First-principles data

Crystal; Symmetry; System; Theory; Remark; ⁹¹Zr dipolar hyperfine term T (A∥ = a_iso + 2T) [MHz]
monoclinic zirconia; P2_1/c; H_i-Ta_Zr associate, charge -1, spin 1/2, about C1 symmetry, nucleus: Zr with 7 O at 2.07 to 2.26 Å, 3.53 Å from the atom with the most spin; DD-PBE0 on HSE06 geometries; "hardly checked against measurements for such a metal; the isotropic part lacks core polarization"; -0.35